Computed values

With GGA-PBEsol, we obtain for Sb substituting for As in CaMgAsO4F in C2/c (1 in 4) a substitution energy of 1.22 eV.

With SCAN+rVV10, we obtain for a bromine-for-sulfur substitution (Br_{S}) (3-fold site) in monoclinic Ag2 Cr2 S6 Si1 in C2/m (1 in every 18 substituted) (remark: not the ground state; doubtful: it includes the strain energy of another functional's geometry) a substitution energy of 0.31 eV.

With r2SCAN+D3(BJ), we obtain for a tungsten-for-vanadium substitution (W_{V}) in sulvanite-type copper vanadium telluride (1 in every 4 substituted) a substitution energy of 1.96 eV.

Calculations on a nitrogen-for-oxygen substitution (N_{O}) (next to 2 Ir) in pyrochlore iridate Y₂Ir₂O₇ (1 in every 28 substituted) with MACE-MPA-0 (machine-learned potential) yield a substitution energy of 3.18 eV.

Calculations on a bismuth-for-tin substitution (Bi_{Sn}) in trigonal Sn2 Sr1 in P3̄m1 (1 in every 18 substituted) with BLYP (remark: doubtful: it includes the strain energy of another functional's geometry) yield a substitution energy of 0.43 eV.

With MACE-MPA-0 (machine-learned potential), we obtain for a silicon-for-germanium substitution (Si_{Ge}) (site 5 of 6) in monoclinic germanium disulfide in Pc (1 in every 12 substituted) a substitution energy of -1.00 eV.

With GGA-PBEsol, we obtain for a boron-for-carbon substitution (B_{C}) in tetragonal C4 Nb4 Ti1 in I4/m (1 in every 16 substituted) a substitution energy of 0.29 eV.

With mBEEF, we obtain for Ta substituting for Mg in Mg2VO4 in Fd-3m (1 in 8) (remark: doubtful: it includes the strain energy of another functional's geometry) a substitution energy of 0.31 eV.

Calculations on a phosphorus-for-oxygen substitution (P_{O}) (site 4 of 4) in orthorhombic Nb1 O5 V1 in Pnma (1 in every 20 substituted) with r²SCAN yield a substitution energy of 5.45 eV.

With r²SCAN, we obtain for Sn substituting for In (site 1 of 8) in In4P3Sb in P1 (1 in 16) a substitution energy of 1.20 eV.

Calculations on a niobium-for-tin substitution (Nb_{Sn}) (site 2 of 3) in trigonal Ge1 S3 Se5 Sn3 in P3m1 (1 in every 12 substituted) with r2SCAN+rVV10 yield a substitution energy of -1.37 eV.

With HSE, we obtain for Pb substituting for Al in Ti2Al in I4/mmm (1 in 9) a substitution energy of 1.12 eV.

Calculations on a strontium-for-lanthanum substitution (Sr_{La}) in tetragonal Ca1 La2 Pd3 in P4/mmm (1 in every 8 substituted) with GGA-PBEsol yield a substitution energy of 0.25 eV.

Calculations on a magnesium-for-silver substitution (Mg_{Ag}) in tetragonal Ag1 Au4 in I4/mmm (1 in every 5 substituted) with r2SCAN+SOC (remark: doubtful: it includes the strain energy of another functional's geometry) yield a substitution energy of -1.19 eV.

Calculations on a hafnium-for-niobium substitution (Hf_{Nb}) in cubic Co4 Nb1 Ni1 in F4̄3m (1 in every 4 substituted) with r2SCAN+rVV10 yield a substitution energy of -0.72 eV.

With SevenNet-l3i5 (machine-learned potential), we obtain for a gold-for-iridium substitution (Au_{Ir}) in tetragonal Co1 Ir1 Pt1 in I4mm (1 in every 18 substituted) a substitution energy of 0.83 eV.